Computed values

Formula	Symmetry	Case	Method	Remark	Result
otherwise H-covered Si(001)-2×1	-	band of the antisymmetric N-H stretch of NH2 bonded to Ge (one mode per cell) at the reacting site after the step NH3(g) → NH2* + H* (at the two atoms of one dimer (bare Ge and bare Ge)), 2.4 nm² cell	r²SCAN+rVV10	the product may have lower forms	harmonic frequency ω 3570 cm⁻¹; Morse estimate of the anharmonic vibrational wave number 3411 cm⁻¹; harmonic freq. (deuterated, H → D) 2631 cm⁻¹
Rh(acac)(cod) adsorbed on Rh(111) precovered with 10.2 Si per nm²	-	1.57 nm² cell, acac: acetylacetonate, cod: 1,5-cyclooctadiene	r²SCAN+rVV10//rev-vdW-DF2	the same calculation in rev-vdW-DF2 missed its lab check on clean surfaces; a bond is so stretched that an adsorbate may be little more than its pieces; an adsorbed state may be short-lived; the slab's lower magnetic state isn't used; it binds differently on the clean surface	change in adsorption energy relative to the clean surface (positive = weaker binding) -0.91 eV
Si–N bond scission by aqueous HF/CH3COOH in the SiN_x model cluster Si(NH2)3-N(SiH3)2	-	3 further explicit waters, etchant at 1 mol/L, its parts already together, associative path	r²SCAN-D4/SMD//B3LYP-D4	this method missed its lab check	free energy ΔG of the fourth reaction intermediate referenced to infinitely separated reactants (adduct, 25 °C) -70.0 kJ/mol; G(TS5) − G(separated reactants) for H transfer at 25 °C -55.1 kJ/mol; Gibbs free energy of the fifth intermediate (adduct) relative to the separated reactants at 25 °C -60.0 kJ/mol; G_rel of the 6th TS (Si–N bond scission, T = 25 °C, zero at separated reactants) -41.3 kJ/mol; ΔGPC relative to isolated reactants (T = 25 °C) -120.1 kJ/mol
antipolar orthorhombic ZrO2 (Pbca) with 6.25 cat.% La, 3.12 cat.% Ti and charge-compensating oxygen vacancies (1.56% of O sites)	-	stress-free, one quasi-random Zr29La2TiO63 cell	LDA	not checked against measurements	energy relative to the polar o-phase (Pca2_1) -8.9 meV per formula unit
a-Si3N4 with 4.3 NH2/nm² and 4.3 NH/nm²	-	H2 adsorbed on a full inhibitor layer of benzenethiol (bound by PhSH + NH2* → C6H5S* + NH3; 3.4 per nm²), 1.16 nm² cell	optB88-vdW//r²SCAN+rVV10	r2SCAN+rVV10 missed its lab check on layers' densities and losses; one patch of a glass that a learned potential made; the slab has a lower form	adsorption energy of the intact molecule, negative when bound -0.09 eV
gas-phase dissociative ionization e⁻ + SiHMeCl → SiHMe⁺ + Cl + 2 e⁻	-	-	r²SCAN-D4//ωB97X-D3(BJ)	not checked against measurements	Eth (thermochemical, 0 K) 12.17 eV
gas-phase ion-pair dissociation e⁻ + C2F3 → CF2C⁺ + F⁻ + e⁻	-	parent molecule: trifluorovinyl radical	B2GP-PLYP-D3(BJ)//ωB97X-D3(BJ)	not checked against measurements	Eth (thermochemical, 0 K) 11.88 eV
Ca + Hf system (two neutral atoms in free space)	-	lowest electronic state found, spin-unrestricted	scalar-relativistic MP2	unlike r2SCAN's	number of spin-up minus spin-down electrons with the atoms 1.8 Å apart 0.00; number of spin-up minus spin-down electrons with the atoms 2 Å apart 0.00
perovskite-type SrTiO3 in which barium replaces 4 of the strontium atoms in 8 formula units	-	one quasi-random cell, (001) film at +1% biaxial strain, space group Ama2, pseudocubic axes a ≤ b, single domain at 0 K and fixed strain	LDA	the same calculation in r2SCAN+rVV10 missed its lab check; for one orientation of the dopants; the cell is polar, so this may be a frozen ferroelectric's response; omits the quantum motion that keeps real SrTiO3 non-polar	minimum principal static relative permittivity 57.5; principal static dielectric constant ε2 (ε1 ≤ ε2 ≤ ε3) 104; largest principal static dielectric constant 212
the Σ3 (11-1)/(-1-15)[1-10] asymmetric tilt grain boundary in fcc Cu	-	-	r2SCAN	this method missed its lab check; a lower structure may exist	grain boundary energy (γgb) 0.716 J m-2; ΔV/A 0.21 angstrom
rutile TiO2 with 2 Y for Ti and 1 O vacancy in 8 formula units	-	lowest arrangement found, (101) film clamped to the lattice of SnO2, space group P1, the ideal rutile cell's axes	LDA	not checked against measurements	lattice parameter along the a axis 4.741 angstrom; b lattice parameter 4.733 angstrom; c 3.098 angstrom; volume per f.u. 34.57 Å^3; maximum lattice angle deviation from 90° 5.9 °
reaction Ti(CH3)Cp2* → Ti(CH3)(Cp)* + (Cp)* on Al-terminated Al3Ti(110)	-	-	rev-vdW-DF2	DFT didn't follow the whole path	r(Ti···C) of the scissile bond in the transition structure 2.39 angstrom; magnitude of the imaginary vibrational wavenumber at the saddle point, slab kept rigid 105 cm⁻¹; net atomic Bader charges summed over the adsorbate in the transition state -0.36 e; ZPE(TS) − ZPE(reactant state) -0.09 eV
interstitial H near the interface of nitrided SiO2 on 4H-SiC(11-20)	-	1.5 Å into the amorphous SiO2 from interface 2, bonded to 1 N at charge +1, bonded to 1 Si at charge -1	r2SCAN	one site in one model; a metastable level in HSE06; the defect moves or rebonds away from this site; the same calculation in HSE06 missed its lab check	thermodynamic transition level ε(0/-1) relative to the 4H-SiC valence band maximum 1.21 eV
In2O3 (amorphous)	-	O atom (bonded to 4 In; 3.20 Å from the defect) at an O vacancy holding one H (charge +1; as H on metal; the missing O was bonded to 4 In; nearest metals In at 1.8 Å, In at 2.6 Å, In at 2.6 Å, In at 3.6 Å and In at 3.6 Å)	LAK on r²SCAN geometries	such values missed their lab check; a learned potential made the glass; includes a lasting rearrangement of the glass	oxygen-17 quadrupolar coupling C_Q 1.77 MHz
amorphous SiO2 with 4.1 OH per nm²	-	etch step (*O)2Si(OH)2 + H2O(g) → (*O)Si(OH)3 + *OH (H2O breaking the Si-O back bond; once the site has reacted with 1 H2O), at the Si that starts bonded to O at 1.61, O at 1.63, O at 1.63 and O at 1.63 Å, whose 1.63 Å bond breaks, 1.45 nm² cell	transition-state theory on HSE06-D3(BJ)//r²SCAN+rVV10 with a CCSD(T) cluster correction	r2SCAN+rVV10 missed its lab check on barriers; one patch of a glass that a learned potential made; one site of one small amorphous model; the surface is metastable, as it has a lower form	log10 reaction rate (s⁻¹ per free site, from gas, 1 Torr, 250 °C) -9.4; log10 reaction rate (s⁻¹ per free site, from gas, 1 Torr, 600 °C) -5.0; common logarithm of the rate coefficient in s⁻¹ for crossing the barrier from the adsorbed state at 25 °C -17.7; common logarithm of the rate coefficient in s⁻¹ for crossing the barrier from the adsorbed state at 250 °C -5.0; common logarithm of the rate coefficient in s⁻¹ for crossing the barrier from the adsorbed state at 600 °C 1.7
gaseous SiHCl2Br	-	name: bromodichlorosilane	ωB97M-V//ωB97X-D3(BJ)	-	Si 3p AO contribution to the excess-electron MO (optimized anion) 30 %; Si 3s AO contribution to the excess-electron MO (optimized anion) 24 %; Br 4p AO contribution to the excess-electron MO (optimized anion) 20 %; Cl 3p AO contribution to the excess-electron MO (optimized anion) 19 %; r_rms (added-electron orbital, anion at its optimized geometry) 2.1 angstrom
gaseous TaHF	-	name: fluorohydridotantalum	PBE0-D3(BJ)//ωB97X-D3(BJ)	the doublet is spin-contaminated, so the true gap may differ much; a ground state's spin is unsure	ΔEel(quartet → doublet) 0.24 eV
amorphous In-Ga-O with In:Ga = 3:1	-	O atom (bonded to 4 In; 3.02 Å from the defect) at an O vacancy (charge 0; the missing O was bonded to 3 In; nearest metals In at 1.7 Å, In at 2.0 Å, In at 2.1 Å, In at 3.7 Å and In at 3.7 Å)	HSE06 on r²SCAN geometries	such values missed their lab check; a learned potential made the glass; the structure isn't a minimum in HSE06; it may ionize in a larger cell; the sign means little, as η is near 1	oxygen-17 quadrupolar coupling C_Q 2.10 MHz
α-Al2O3	R-3c	As on Al's site, neutral	r2SCAN	-	distance between As and its 3 nearest O neighbours 2.02 angstrom; As–O stretching force constant for the 3 nearest O neighbors 3.3 eV/Å²; d(As–O) for the 4th–6th nearest O atoms 2.14 angstrom; radial spring constant between arsenic and the 4th to 6th closest oxygen atoms 1.4 eV/Å²
bare NiSi(010), in the setting Pnma, whose b is the shortest axis	-	intact adsorbed InMe3, coverage 0.89 per nm²	r²SCAN on r²SCAN+rVV10 geometries	the thin slab distorts; the surface is metastable, as it has a lower form; partly dissociated, with a bond stretched by over 18%; at best metastable, as a reacted form is lower	post-adsorption work function φ 4.49 eV
layered hexagonal (held flat) GaN with Ti on 18.8% of the cation sites and compensating vacancies on 6.25% of the cation sites	-	stress-free, one quasi-random Ga36Ti9N48 cell	PBEsol	not checked against measurements	energy above the wurtzite phase 257.1 meV per formula unit
amorphous InGaZnO4 of low density (4.75 g/cm³)	-	H atom (of a hydroxyl; nearest O at 0.975 and 2.16 Å; its O has Ga at 1.93 Å (which has 4 O), Zn at 2.18 Å (4 O)) at interstitial H (charge +1; as a hydroxyl; nearest metals Ga at 2.4 Å, Zn at 2.5 Å, Zn at 2.7 Å, Zn at 2.7 Å and Zn at 3.2 Å)	LAK on r²SCAN geometries	such values missed their lab check, which had only other elements; a learned potential made the glass	²H quadrupole coupling constant C_Q 0.269 MHz; ηQ 0.05
3C-SiC	F-43m	Nb on Si's site	HSE06	a further charge may be stable	max. stable charge state q 1 e; lowest stable charge state q 0.00 e
decomposition of adsorbed CH3NH to adsorbed CH3 and adsorbed NH on the Ru(10-15) surface	-	-	harmonic transition-state theory on r²SCAN+rVV10//rev-vdW-DF2	the same calculation in rev-vdW-DF2 missed its lab check on barriers	log10(kf/s⁻¹) at 200 °C -2.6; log10(kf/s⁻¹) at 300 °C 0.2; log10(kf/s⁻¹) at 400 °C 2.2; 300 °C reverse rate constant per site at unit coverages, log10(k/s⁻¹) -6.0
SiBrI3 adsorbate on the silicon-terminated (111) face of TiSi2 in the C54 structure	-	-	r²SCAN+rVV10//rev-vdW-DF2	the same calculation in rev-vdW-DF2 missed its lab check on binding energies	adsorption free energy in the harmonic approximation at 200 °C and 10 Pa 0.66 eV; adsorption free energy in the harmonic approximation at 300 °C and 10 Pa 0.93 eV; adsorption free energy in the harmonic approximation at 400 °C and 10 Pa 1.20 eV
Si(NH2)3-NHSiF3(aq)	-	before any attack on the bond shown by the dash	B3LYP-D4/C-PCM	-	Si-N bond distance (bond to the leaving group) 1.757 angstrom
amorphous In-Ga-Zn oxide (In:Ga:Zn = 10:1:1)	-	O atom (neighbours Ga at 1.85 Å (which has 4 O), In at 2.04 Å (5 O), In at 2.22 Å (5 O); 2.87 Å from the defect) at an O vacancy (charge +2; the missing O was bonded to 3 In; nearest metals In at 2.3 Å, In at 2.5 Å, In at 3.0 Å, In at 3.2 Å and In at 3.5 Å), 1 eV broadening, energy scale calibrated to ZnO's measured peak	LAK with a full core hole on r²SCAN geometries	such values missed their lab check; a learned potential made the glass	O K-edge absorption threshold (taken at a cross-section of 0.25 Mb) 531.25 eV; center of mass of the O K-edge XAS spectrum between 528 and 548 eV 538.30 eV; position of the 1st of 3 absorption peaks at the O K edge 532.7 eV; O K-edge XAS peak position (peak 2 of 3) 534.2 eV; O K-edge XANES peak position (peak 3 of 3) 538.0 eV
cleavage of the Si–N bond by aqueous F⁻ in the Si(NH2)3-NHCH3 cluster model of SiCN	-	3 further explicit waters, etchant at 1 mol/L, associative path	LC-ωPBE-D3(BJ)/SMD//B3LYP-D4	this method missed its lab check; the change with temperature is unreliable; ωB97M-V's Si-N barriers are far below those from measured etch rates	base-10 logarithm of the per-bond Eyring rate in s⁻¹ at 80 °C and an etchant concentration of 1 mol L⁻¹ -0.8
aqueous-phase reaction of the [B(OH)2F-F]⁻ anion with water to break the B-F bond	-	3 further explicit waters, in pure water, dissociative path	ωB97M-V/C-PCM//B3LYP-D4	this method missed its lab check; the change with temperature is unreliable	log10 of the per-bond transition state theory rate in s⁻¹ at 80 °C in pure H2O 3.8; log10 of the per-bond transition state theory rate in s⁻¹ at 160 °C in pure H2O 4.0
C + I system (two neutral atoms in free space)	-	lowest electronic state found, positive if the I end is positive	scalar-relativistic r²SCAN	-	dipole at 0.2 Å internuclear separation -2.09 D; dipole at 0.25 Å internuclear separation -2.37 D; dipole at 0.3 Å internuclear separation -2.79 D; dipole at 0.35 Å internuclear separation -3.72 D; dipole at 0.4 Å internuclear separation 2.68 D; dipole at 0.45 Å internuclear separation 2.60 D
gas-phase silylation reaction SiCl(CH3)3 + SiH4 → CH3Si(CH3)2SiH3 + HCl	-	-	r²SCAN-D4//ωB97X-D3(BJ)	not checked against measurements	singlet TS enthalpy relative to isolated reactants (T = 298 K) 227.3 kJ/mol
Mo(PF3)6 adsorbed on Si-terminated hexagonal MoSi2(10-11)	-	-	RPBE//rev-vdW-DF2	the same calculation in rev-vdW-DF2 missed its lab check	binding energy to the surface (negative if bound) 0.35 eV; energy of formation from Mo(s), HF(g), PH3(g) and H2(g) -7.59 eV